compound	case	functional	remark	infrared intensity (per cell, field normal to the surface) [km/mol]
amorphous SiO2 with 4.1 OH per nm²	band of the Si-O stretch of O bonded to Ru and Si (mixed with the Si-O stretch of OH bonded to Si; one mode per cell) at the reacting site before the step O-H* + O-Ru(EtCp)* → (O)2Ru* + EtCpH (earlier: Ru(EtCp)(dmpd) binds at O-H and loses dmpd as Hdmpd; dmpd = 2,4-dimethylpentadienyl), 1.5 nm² cell	r2SCAN+rVV10	not checked against measurements; one small patch, and a learned potential made the glass	5.7
otherwise H-terminated Si(110)	band of the bend of SiH bonded to three Si (2 modes per cell) at the reacting site after the step SiH3* → SiH* + H2(g) (at two bonded surface atoms (Ge-SiH3 and Ge-H)), simulation cell of 1.3 nm²	r2SCAN+rVV10	not checked against measurements; the product may have lower forms	0.8